Calculated properties

Formula  Case  Functional  Maximum restoring force on the Al atom [eV/Å]  Displacement of Al along the outward surface normal at the maximum restoring force [Å]  Emission angle with respect to the normal at the moment the aluminum escapes the surface [deg]  Lateral kinetic energy of the Al atom as it clears the surface [eV]  Total kinetic energy of the slab atoms at the moment the Al comes clear [eV]  Largest displacement of any substrate atom when the aluminum atom breaks free of the surface [Å]
initially clean Al(111) with 14.5 O atoms added per nm²  recoil ejection of Al from the surface, kick along the outward normal to Al, 9 Al-Al and 3 Al-O bonds to the surface, 0.72 Å below the highest atom, 0.83 nm² cell at 0 K, one trajectory at 10.19 eV recoil  r2SCAN molecular dynamics  4.08  2.15  2  0.00  1.94  0.96